According to rVV10, TlO3Br (space group R3m) has a computed bandgap of 3.54 eV.
According to HISS+SOC, the WMoPt4(110) surface (space group P4/mmm) (thickness t = 3.9 Å) has a computed bandgap of 0.00 eV.